Computed values

According to r2SCAN+rVV10, Li<sub>2</sub>PbSn<sub>2</sub> in I4/mmm has a calculated density of 6.78 g cm⁻³, a signed distance to the hull of all other phases (positive above) of 100 meV per atom, an E<sub>coh</sub> per atom of 2.83 eV atom⁻¹ and an electronic density of states at the Fermi level N(E<sub>F</sub>) of 0.39 per eV per atom.

According to r2SCAN meta-GGA, NaCd(SCN)3 in P63/m has a calculated density of 1.95 g cm⁻³, a signed distance to the hull of all other phases (positive above) of 301 meV per atom and an E<sub>coh</sub> per atom of 4.43 eV atom⁻¹.

According to r2SCAN+rVV10, Ba2CuSi2P in P3m1 has a calculated density of 4.90 g cm⁻³, a signed distance to the hull of all other phases (positive above) of 57 meV per atom, an E<sub>coh</sub> per atom of 4.30 eV atom⁻¹ and an electronic density of states at the Fermi level N(E<sub>F</sub>) of 0.30 per eV per atom.

According to r2SCAN meta-GGA, Zr<sub>2</sub>GeWN<sub>6</sub> in R3 has a calculated density of 6.92 g cm⁻³ and an E<sub>coh</sub> per atom of 6.07 eV atom⁻¹.

According to r2SCAN meta-GGA, NaLi<sub>3</sub>WO<sub>5</sub> in P2<sub>1</sub> has a calculated density of 5.07 g cm⁻³ and an E<sub>coh</sub> per atom of 5.09 eV atom⁻¹.

According to r2SCAN+D4, ZrTeSe in P3m1 has a calculated density of 5.71 g cm⁻³, a signed distance to the hull of all other phases (positive above) of 2 meV per atom and an electronic density of states at the Fermi level N(E<sub>F</sub>) of 0.04 per eV per atom.

According to r2SCAN+rVV10, Tl<sub>5</sub>O<sub>2</sub>Br in P2<sub>1</sub>/m (non-spin-polarized) has a calculated density of 9.30 g cm⁻³ and an E<sub>coh</sub> per atom of 3.08 eV atom⁻¹.

At the r2SCAN meta-GGA level, CaY<sub>2</sub>H<sub>4</sub>O<sub>2</sub> in P-3m1 shows a calculated density of 3.76 g cm⁻³ and an E<sub>coh</sub> per atom of 4.68 eV atom⁻¹.

According to r2SCAN+rVV10, Cs<sub>2</sub>NaSbS<sub>4</sub> in C2 has a calculated density of 3.29 g cm⁻³ and an E<sub>coh</sub> per atom of 3.25 eV atom⁻¹.

At the r2SCAN+rVV10 level, Zr<sub>4</sub>Si<sub>3</sub>Sb<sub>5</sub> in P-4m2 shows a calculated density of 6.94 g cm⁻³, a signed distance to the hull of all other phases (positive above) of 17 meV per atom, an E<sub>coh</sub> per atom of 5.02 eV atom⁻¹ and an electronic density of states at the Fermi level N(E<sub>F</sub>) of 0.29 per eV per atom.

According to r2SCAN meta-GGA, Li<sub>2</sub>Hf<sub>3</sub>ON<sub>4</sub> in Immm has a calculated density of 9.42 g cm⁻³, a signed distance to the hull of all other phases (positive above) of 13 meV per atom and an E<sub>coh</sub> per atom of 6.44 eV atom⁻¹.

According to r2SCAN meta-GGA, Li<sub>2</sub>Ca<sub>2</sub>(CO<sub>3</sub>)<sub>3</sub> in Amm2 has a calculated density of 2.48 g cm⁻³, a signed distance to the hull of all other phases (positive above) of 28 meV per atom and an E<sub>coh</sub> per atom of 5.74 eV atom⁻¹.

According to r2SCAN meta-GGA, AlIrOsB2 in P4/nmm has a calculated density of 12.96 g cm⁻³, an E<sub>coh</sub> per atom of 6.69 eV atom⁻¹ and an electronic density of states at the Fermi level N(E<sub>F</sub>) of 0.256 per eV per atom.

According to r2SCAN+rVV10, In<sub>4</sub>Sn in I4/m has a calculated density of 7.39 g cm⁻³, an E<sub>coh</sub> per atom of 2.77 eV atom⁻¹ and an electronic density of states at the Fermi level N(E<sub>F</sub>) of 0.45 per eV per atom.

According to DFT (PBE), Cu<sub>5</sub>ZnAl<sub>3</sub> in P-62m has a calculated density of 6.47 g cm⁻³, a signed distance to the hull of all other phases (positive above) of 52 meV per atom, an E<sub>coh</sub> per atom of 3.37 eV atom⁻¹ and an electronic density of states at the Fermi level N(E<sub>F</sub>) of 0.27 per eV per atom.

According to DFT (PBEsol), LiInS<sub>2</sub> in Pmc2<sub>1</sub> has a calculated density of 3.44 g cm⁻³. Experiment gives LiInS2 (Pna21) a density of 3.52 g/cm³ (single crystal, as-grown, yellowish).